Computed values

Formula; Symmetry; Case; Theory; Remark; Result
La₂Co₂B₃C; P1, #1; -; MACE-MPA-0 (machine-learned potential); -; bulk modulus 137 GPa
BaLa₂RuO₆; R3̄, #148; lanthanum-site lutetium, 1 out of 8; HISS; doubtful; theoretical widest gap near the Fermi level 3.172 eV